Calculated properties

r2SCAN+rVV10 predicts that C₁₂H₈Br₂CoN₄ [No. 58] has an energy above the convex hull of 286 meV atom⁻¹, a cohesion energy of 5.11 eV/atom and a density ρ of 2.09 g cm⁻³.

r²SCAN predicts that CuZr₂Si₄ [No. 63] has a Drude plasma energy ħΩ_p of 3.34 eV, a Fermi velocity vF (rms) of 5.17 ×10⁵ m/s, an electrical resistivity times electron MFP of 24.2 ×10⁻¹⁶ Ω m², a smallest intraband plasma frequency of 2.13 eV, a plasma frequency along the direction where it is highest of 3.97 eV and a ρλ product along the best axis of 17.6 ×10⁻¹⁶ Ω m².

r²SCAN gives GaAu₂Ti₃ [No. 123] a K0 of 140 GPa.

HSE06 gives RuLuCa₂O₆ [No. 12] a computed minimum vertical gap between the valence and conduction bands of 2.53 eV.

r2SCAN+rVV10 predicts that Sn₃InTe₄ [No. 123] (remark: metallic, and in good metals electrons carry most of the heat) has a ratio of bulk modulus to shear modulus of 1.89, a speed of sound (longitudinal) of 3.49 km s⁻¹, a shear-wave speed cs of 1.94 km s⁻¹, an average elastic wave velocity vm of 2.16 km s⁻¹, a θ_Debye of 205 K and a κL,min of 0.41 W/(m·K).

r²SCAN gives Zn₃AgHf₈ [No. 123] an imaginary part of the interband dielectric function at 3 eV of 19 and an imaginary part of the interband dielectric function at 5 eV of 7.9.

r²SCAN predicts that Mg4Pd3Pt [R-3m] has a CIE L* of 84, a color coordinate a* of 0.00, a CIELAB yellow-blue coordinate b* of 10 and a chroma in the CIE L*a*b* colour space of 10.

r2SCAN+rVV10 shifted to the HSE06 gap gives Li3Mg5PbSb3 [R3m] a computed absorption onset energy minus bandgap of 0.70 eV, a direct absorption edge (α = 10 μm⁻¹) of 2.09 eV, a direct optical absorption coefficient α at λ = 589 nm of 11 per μm and an ideal solar cell efficiency η (thickness L = 0.5 μm, direct absorption) of 11.6 %.